Computed values

According to PBE, GeSc2Sb2Te7 (P-3m1) (remark: doubtful: it includes the strain energy of another functional's geometry) has an enthalpy of formation of -0.55 eV/atom.

According to PW91, Ti4AlCN4 (R3m) has an enthalpy of formation of -1.64 eV/atom.

According to PBEsol, rhombohedral Hg5S3Se2 (R3m, no. 160) has an enthalpy of formation of -0.18 eV/atom.

At the PBEsol level, orthorhombic FePdPt2 (Pmmm, no. 47) shows an enthalpy of formation of -0.15 eV/atom.

At the LDA level, PbSnO3 (Amm2) (remark: doubtful: it includes the strain energy of another functional's geometry) shows an enthalpy of formation of -1.66 eV/atom.

According to LAK, orthorhombic MoNbSi4 (Amm2, no. 38) (remark: doubtful: it includes the strain energy of another functional's geometry) has an enthalpy of formation of -0.11 eV/atom.

In experiments on Ta2O5 (β), the formation enthalpy is -489 kcal/mol (powder, 298.15 K, combustion bomb calorimetry). According to SevenNet-l3i5 (machine-learned potential), Ta2O5 (I4/mmm) has an enthalpy of formation of -2.72 eV/atom.

According to MACE-MPA-0 (machine-learned potential), monoclinic Al2GaGdO6 (Cm, no. 8) has an enthalpy of formation of -2.77 eV/atom.